First-principles data

formula & symmetry & system & functional & result \\
\hline
CdMnBr2Cl2 & - & isolated sheet & rSCAN & net magnetic moment μ 0.83 Bohr magnetons per atom \\
K4NaCuSb2 & R-3m, No. 166 & - & DFT-PBEsol & ΔE_f -0.30 eV per atom \\
HfMoN2 (11-20) & P-6m2, No. 187 & 7.2 Å thick & PET-OMat-S (machine-learned potential) & γ_surf 1.37 J m⁻² \\
TaSiC2 & R3m, No. 160 & - & DFT-PBE & electronic density of states near the Fermi level (within about 0.2 eV) 0.391 states/eV per atom; Fermi velocity averaged over the Fermi surface 3.644 10⁵ m/s \\